Calculated properties

[r²SCAN] TaCrAlC in P63mc: volume = 13.2 Å^3/atom